| crystal | symmetry | functional | result |
|---|---|---|---|
| (1 1 0)-oriented full-Heusler ScCo$_{2}$Si surface | - | r2SCAN meta-GGA | work function 3.8 eV |
| monoclinic Ba$_{2}$CuO$_{2}$(BO$_{3}$) | C2/m | r2SCAN meta-GGA | formation energy -2.4 eV per atom |
| triclinic Ni$_{2}$ScNbO$_{6}$ | P$\bar{1}$ | r²SCAN+U | computed least direct gap 2.08 eV |
| monoclinic MgMn$_{2}$Rh$_{2}$P$_{4}$ | P2$_{1}$/m | r2SCAN meta-GGA | formation energy -0.6 eV per atom |